First-principles data

Cs3BrI2 (I4/mmm) by r2SCAN => average electron effective mass 0.38 m0
WMoP2Br2 (P-6m2) by rSCAN => density of states within about 0.2 eV of the Fermi energy 1.025 states/eV per atom
Sn3S4Se2, sheet, +0.75% uniaxial strain in its plane, at right angles to a shortest lattice vector by PBE+D3(BJ) => E_vac − E_CBM 5.2 eV
CuAlTi2O6 (R3) by PBEsol (remark: doubtful) => mh* (harmonic average over directions) 4.139 m0
Pt3Ni3GeSi2 (P-6) by PET-OMat-S (machine-learned potential) (remark: without LO-TO splitting) => highest-frequency Γ mode without LO–TO splitting 368 cm-1
WVO4 (Cmmm) by PBE => longest center-to-vertex distance in the O coordination polyhedron 2.025 Å
VAsCl (Amm2), under biaxial strain of -4.5% in the (100) plane by rVV10 => net magnetization 0.0 μB per atom
InAlPAs (Pm), -1.5% [010] uniaxial strain by PBEsol => atomic volume 24 Å^3/atom